DFT results

1. fluorinated monoclinic HfO2(-111), with 18.3 F per nm², surface Hf atom (bonded to 3 O and 5 F, and to N of the adsorbate; 1.6 Å below the adsorbate-free surface's top heavy atom) beside intact adsorbed Zr(NMe2)4, coverage 0.76 per nm²: r2SCAN ΔSCF on r2SCAN+rVV10 geometries (remark: its lab check passed, but had no case like this; the surface is metastable, as it has a lower form; a bond of the surface opens; less sure, as electrons probably drifted into a level that the hole pulls down; less sure for a transition metal in a compound) core-level Hf 4f7/2 binding-energy shift (relative to the substrate's own line) 1.15 eV, final-state (screening) part of the Hf 4f7/2 shift (relative to the substrate's own line) -0.05 eV